With LAK, we obtain for LuTe$_3$ (Cmcm) (r2SCAN structure, axes a < c < b) (remark: without dispersion, so weakly bound layers or chains may lie too far apart) a ⟨v$_F$⟩ of 15.9 ×10⁵ m/s. Calculations on Nb$_5$Cu$_4$Si$_4$ (I4/m) (r2SCAN structure) with DFT-PBEsol yield a ⟨v$_F$⟩ of 3.46 ×10⁵ m/s. With DFT-HSE06, we obtain for MoAl$_4$ (Cm) (r2SCAN structure, axes c < a < b) a ⟨v$_F$⟩ of 3.58 ×10⁵ m/s. With LAK, we obtain for LaRhSi3 (I4mm) (r2SCAN structure) a ⟨v$_F$⟩ of 6.44 ×10⁵ m/s.